DFT results

MgPt$_{6}$Zn$_{5}$ (Immm) / r²SCAN / imaginary dielectric function ε$_{2}$ (interband only) at 0.5 eV 20 / imaginary dielectric function ε$_{2}$ (interband only) at 0.75 eV 12 / imaginary dielectric function ε$_{2}$ (interband only) at 1 eV 12 / imaginary dielectric function ε$_{2}$ (interband only) at 1.25 eV 14 / imaginary dielectric function ε$_{2}$ (interband only) at 1.5 eV 16 / imaginary dielectric function ε$_{2}$ (interband only) at 2 eV 14
CaZn$_{6}$Ga$_{6}$ (Immm) / r²SCAN / imaginary dielectric function ε$_{2}$ (interband only) at 0.5 eV 174 / imaginary dielectric function ε$_{2}$ (interband only) at 0.75 eV 135 / imaginary dielectric function ε$_{2}$ (interband only) at 1 eV 106 / imaginary dielectric function ε$_{2}$ (interband only) at 1.25 eV 69 / imaginary dielectric function ε$_{2}$ (interband only) at 1.5 eV 48 / imaginary dielectric function ε$_{2}$ (interband only) at 2 eV 30